Task: estimate the PBEsol ΔSCF on r²SCAN+rVV10 geometries result for a surface Hf atom (bonded to 6 O, and to O of the adsorbate; 1.1 Å below the adsorbate-free surface's top heavy atom) beside intact adsorbed EtOH on (001)-oriented monoclinic HfO₂ after surface hydroxylation (7.6 × 10¹⁴ OH/cm² in bridging sites) (coverage 0.95 × 10¹⁴ cm⁻²) (remark: its lab check passed, but had no case like this; its calibration, in a metal, may not carry over; less sure for a transition metal in a compound).
Answer: Hf 4f7/2 binding energy (referenced to the vacuum level of the adsorbate-free surface, calibrated to one measured line) 21.06 eV